At the PBE+D3(BJ) level, Sb2POCl(1 0 0) surface (space group P4/nmm) (7.8 Å thick layer) (remark: doubtful: it includes the strain energy of another functional's geometry) shows a surface energy per unit area of 0.56 J/m².
According to MACE-MPA-0 (machine-learned potential), the (010) surface of BaSr (space group Cmmm) (10.1 Å film) has a surface energy per unit area of 0.26 J/m².
According to PBE, the (001) surface of NiBi2 (space group C2/m) (5.5 Å film) has a surface energy per unit area of 0.25 J/m².
At the vdW-DF level, OsRuB4(1 1 0) surface (space group Pmm2) (4.9 Å thick layer) (remark: doubtful: it includes the strain energy of another functional's geometry) shows a surface energy per unit area of 2.11 J/m².
At the PBE level, the (010) surface of ZrS2 (space group P21/c) (6.3 Å film) (remark: doubtful: it includes the strain energy of another functional's geometry) shows a surface energy per unit area of 0.91 J/m².
At the PBEsol level, CrNbO4(1 0 0) surface (space group I-4m2) (3.9 Å thick layer) shows a surface energy per unit area of 0.67 J/m².
At the LDA level, rutile SnO2(1 0 0) surface (space group P4_2/mnm) (9.5 Å thick layer) (remark: doubtful: it includes the strain energy of another functional's geometry) shows a surface energy per unit area of 1.57 J/m².
At the PBE level, the (001) surface of MgSiO3 (space group Pnma) (9.7 Å film) shows a surface energy per unit area of 1.26 J/m².